Computed values

We ran rMS-RPBEl on Fe2NiZnC in P4/mmm (spins parallel) and found that its N(E) within ~0.4 eV of E_F is 0.666 states/eV per atom, its spin polarization ratio near the Fermi energy is -31.01 % and its highest spin moment of any atom is 2.227 μ_B.